First-principles data

According to transition-state theory on ωB97M-V//r²SCAN+rVV10, the reaction Ru(tmm)(CO)3 → Ru(tmm)(CO)2* + CO (Ru(tmm)(CO)3 = tricarbonyl(trimethylenemethane)ruthenium) at a full inhibitor layer of butanal (bound by butanal → C4H8O*; 0.9 per nm²) on amorphous Si₃N₄ with surface densities of 4.3 NH₂ and 4.3 NH per nm² (1.16 nm² supercell, gas pressure 10 Pa) (remark: not checked against measurements; its edge-sharing tetrahedra may be unusually reactive; one patch of a glass that a learned potential made; the slab has a lower form; with estimated vibrations) has an Arrhenius desorption energy E_des of the gaseous product, T = 250 °C of 0.30 eV and a log10 of the rate coefficient for desorption of the gaseous product in s⁻¹ at 250 °C of 11.4. At the transition-state theory on HSE06-D3(BJ)//r²SCAN+rVV10 level, the reaction O-H* + MoCp2H2 → O-MoH(C5H5)2* + H2 (MoCp2H2 = bis(cyclopentadienyl)dihydridomolybdenum) at a full inhibitor layer of bis(dimethylamino)dimethylsilane (bound by SiMe2(NMe2)2 + H* → SiC4H12N* + C2H7N; 2.1 per nm²) on amorphous SiO2 with 4.1 OH per nm² (1.45 nm² cell, gas at 10 Pa) (remark: not checked against measurements; one patch of a glass that a learned potential made; the separated products may be too high; the slab has a lower form; with estimated vibrations) shows an Arrhenius desorption energy E_des of the gaseous product, T = 250 °C of 0.08 eV and a log10 of the rate coefficient for desorption of the gaseous product in s⁻¹ at 250 °C of 11.5. According to transition-state theory on ωB97M-V//r²SCAN+rVV10, the reaction C4H12NOSi* + H2 → C4H13NOSi + H* at a full inhibitor layer of bis(dimethylamino)dimethylsilane (bound by SiMe2(NMe2)2 + H* → SiC4H12N* + C2H7N; 3.1 per nm²) on non-crystalline Ta₂O₅ with 4.7 surface OH groups per square nanometer (1.27 nm² supercell, gas pressure 10 Pa) (remark: r2SCAN+rVV10 missed its lab check on layers' densities and losses; one patch of a glass that a learned potential made; the slab has a lower form; with estimated vibrations) has an Arrhenius desorption energy E_des of the gaseous product, T = 250 °C of 0.95 eV and a log10 of the rate coefficient for desorption of the gaseous product in s⁻¹ at 250 °C of 10.3. At the transition-state theory on rev-vdW-DF2//r²SCAN+rVV10 level, the reaction [C4H9S]* + MoO2Cl2 → Cl* + [C4H9S]MoO2Cl at a full inhibitor layer of butanethiol (bound by BuSH → C4H9S* + ½ H2; 6.1 per nm²), less one molecule per cell, on bare copper(111) (1.48 nm² supercell, gas pressure 10 Pa) (remark: not checked against measurements; with estimated vibrations) shows an Arrhenius desorption energy E_des of the gaseous product, T = 400 °C of 0.91 eV and a log10 of the rate coefficient for desorption of the gaseous product in s⁻¹ at 400 °C of 11.4. According to transition-state theory on optB88-vdW//r²SCAN+rVV10, the reaction O-H* + HfI4 → O-HfI3* + HI at a full inhibitor layer of (dimethylamino)trimethylsilane (bound by SiMe3(NMe2) + H* → SiC3H9* + C2H7N; 2.5 per nm²), less one molecule per cell, on non-crystalline HfO₂ with 6.7 surface OH groups per square nanometer (1.19 nm² supercell, gas pressure 10 Pa) (remark: not checked against measurements; one patch of a glass that a learned potential made; the rate leaves out the wait in a deeper state, so may be far too fast; with estimated vibrations) has an Arrhenius desorption energy E_des of the gaseous product, T = 250 °C of 0.50 eV and a log10 of the rate coefficient for desorption of the gaseous product in s⁻¹ at 250 °C of 10.7. At the transition-state theory on HSE06-D3(BJ)//r²SCAN+rVV10 level, the reaction C2H3O2* + H2O → AcOH + OH* at a full inhibitor layer of acetic acid (bound by AcOH + OH* → C2H3O2* + H2O; 3.4 per nm²) on a-WO₃ with 4.1 OH/nm² (W native oxide model) (1.46 nm² supercell, gas pressure 10 Pa) (remark: r2SCAN+rVV10 missed its lab check on layers' densities and losses; one patch of a glass that a learned potential made; other bonds change too) shows an Arrhenius desorption energy E_des of the gaseous product, T = 250 °C of 0.36 eV and a log10 of the rate coefficient for desorption of the gaseous product in s⁻¹ at 250 °C of 12.7. According to transition-state theory on optB88-vdW//r²SCAN+rVV10, the reaction Ru(dmbd)(CO)3 → Ru(dmbd)(CO)2* + CO (Ru(dmbd)(CO)3 = tricarbonyl(2,3-dimethylbutadiene)ruthenium) on H-passivated Si(100)-2×1 with each dimer atom bonded to one H (1.18 nm² supercell, gas pressure 10 Pa) (remark: not checked against measurements; with estimated vibrations) has an Arrhenius desorption energy E_des of the gaseous product, T = 250 °C of 0.17 eV and a log10 of the rate coefficient for desorption of the gaseous product in s⁻¹ at 250 °C of 10.7. According to transition-state theory on optB88-vdW//r²SCAN+rVV10, the reaction O-H* + Hf(NMe2)4 → O-Hf(NMe2)3* + HNMe2 (Hf(NMe2)4 = tetrakis(dimethylamido)hafnium) on native oxide of molybdenum, modeled as amorphous MoO₃ with 4.1 OH per nm² (1.46 nm² supercell, gas pressure 10 Pa) (remark: not checked against measurements; a structure isn't fully relaxed; an upper limit; its electronic state is in doubt; one patch of a glass that a learned potential made; the path was followed in a higher electronic state) has an Arrhenius desorption energy E_des of the gaseous product, T = 250 °C of 1.28 eV and a log10 of the rate coefficient for desorption of the gaseous product in s⁻¹ at 250 °C of 6.4. According to transition-state theory on HSE06-D3(BJ)//r²SCAN+rVV10, the reaction C4H7O2* + H* → nPrCOOH at a full inhibitor layer of butanoic acid (bound by nPrCOOH + OH* → C4H7O2* + H2O; 4.5 per nm²) on amorphous Al2O3 with 7.2 OH per nm² (1.11 nm² cell) (remark: r2SCAN+rVV10 missed its lab check on layers' densities and losses; one patch of a glass that a learned potential made; other bonds change too; the slab has a lower form) has an Arrhenius desorption energy E_des of the gaseous product, T = 250 °C of 1.15 eV and a log10 of the rate coefficient for desorption of the gaseous product in s⁻¹ at 250 °C of 7.9. At the transition-state theory on rev-vdW-DF2//r²SCAN+rVV10 level, the reaction N-H* + HfCl4 → N-HfCl3* + HCl on TiN(111) capped with a complete NH layer in place of the next N layer (0.93 nm² supercell, gas pressure 10 Pa) (remark: not checked against measurements) shows an Arrhenius desorption energy E_des of the gaseous product, T = 250 °C of 0.32 eV and a log10 of the rate coefficient for desorption of the gaseous product in s⁻¹ at 250 °C of 11.2. According to transition-state theory on r²SCAN+rVV10, the reaction O-H* + MoCl5 → O-MoCl4* + HCl at a full inhibitor layer of aniline (bound by aniline + OH* → C6H6N* + H2O; 2.3 per nm²), less one molecule per cell, on hydroxylated monoclinic ZrO2(-111), with 4.5 bridging OH per nm² (1.33 nm² cell, gas at 10 Pa) (remark: not checked against measurements; with estimated vibrations) has an Arrhenius desorption energy E_des of the gaseous product, T = 400 °C of 0.46 eV, a log₁₀ of the Arrhenius prefactor for desorption of the gaseous reaction product, in s⁻¹, at 400 °C of 15.5 and a log10 of the rate coefficient for desorption of the gaseous product in s⁻¹ at 400 °C of 12.0. At the transition-state theory on ωB97M-V//r²SCAN+rVV10 level, the reaction C2H3O2* + H2 → AcOH + H* at a full inhibitor layer of acetic acid (bound by AcOH + OH* → C2H3O2* + H2O; 4.1 per nm²) on non-crystalline TiO₂ with 4.1 surface OH groups per square nanometer (1.46 nm² supercell, gas pressure 10 Pa) (remark: r2SCAN+rVV10 missed its lab check on layers' densities and losses; one patch of a glass that a learned potential made) shows an Arrhenius desorption energy E_des of the gaseous product, T = 250 °C of 0.94 eV and a log10 of the rate coefficient for desorption of the gaseous product in s⁻¹ at 250 °C of 9.2. According to transition-state theory on optB88-vdW//r²SCAN+rVV10, the reaction [C2H3N3]* + Mo(CO)6 → [C2H3N3]Mo(CO)5* + CO at a full inhibitor layer of 1,2,4-triazole (bound by triazole → C2H3N3*; 2.7 per nm²) on bare W(110) (1.48 nm² cell, gas at 10 Pa) (remark: not checked against measurements; with estimated vibrations) has an Arrhenius desorption energy E_des of the gaseous product, T = 250 °C of 1.62 eV, a log10 of the rate coefficient for desorption of the gaseous product in s⁻¹ at 250 °C of 2.4 and a log10 of the reaction probability per surface collision at 250 °C of -0.3. According to transition-state theory on r²SCAN+rVV10, the reaction OH* + BuSH → SBu* + H2O (BuSH = butanethiol) on hydroxylated h-La₂O₃(0001) with 10.0 OH nm⁻² (1.20 nm² supercell, gas pressure 10 Pa) (remark: not checked against measurements; an upper limit; the slab has a lower form; the surface has many forms, and lower ones may exist) has an Arrhenius desorption energy E_des of the gaseous product, T = 250 °C of 0.76 eV, a log₁₀ of the Arrhenius prefactor for desorption of the gaseous reaction product, in s⁻¹, at 250 °C of 16.3 and a log10 of the rate coefficient for desorption of the gaseous product in s⁻¹ at 250 °C of 9.0. According to transition-state theory on optB88-vdW//r²SCAN+rVV10, the reaction C4H7O* + H2O → butanal + OH* at a full inhibitor layer of butanal (bound by butanal → C4H7O* + ½ H2; 5.9 per nm²) on bare molybdenum(110) (1.54 nm² supercell, gas pressure 10 Pa) (remark: r2SCAN+rVV10 missed its lab check on layers' densities and losses; the reference surface relaxed to a lower form) has an Arrhenius desorption energy E_des of the gaseous product, T = 250 °C of 0.67 eV and a log10 of the rate coefficient for desorption of the gaseous product in s⁻¹ at 250 °C of 12.3.